Calculated properties

PBEsol on HSE06 geometries run on 4H-silicon carbide in P63mc, no. 186, Cl_C, 4H polytype, charge +2, spin 1/2, on the hexagonal site of C, about Cs symmetry, nucleus: Si with 4 C at 1.89 to 1.91 Å and 1 Si at 2.63 Å, 2.63 Å from the atom with the most spin finished: net spin on the atom (in its Voronoi cell) = 0.044 electrons
PBEsol on HSE06 geometries run on diamond cubic Si in Fd-3m, interstitial Ge, charge +1, spin 1/2, about C3v symmetry, nucleus: Si with 4 Si at 2.35 to 2.36 Å, 4.51 Å from the atom with the most spin, mean of 3 alike (remark: this charge is never the stable one; probably depends on the cell's size) finished: net spin on the atom (in its Voronoi cell) = 0.015 electrons